Q: What does HSE06 (relaxed in HSE06) give for substitutional N on the O site in amorphous Ga-Zn-O (Ga:Zn = 1:2) (remark: a learned potential made the glass; not checked against measurements, and a related check on crystals missed)?
A: The site-to-site scatter (1σ) of the effective correlation energy U is 0.53 eV.